Within r2SCAN+U, monoclinic NbFeNiO4F2 (Pm, #6) is found to have a bulk elastic modulus of 164 GPa.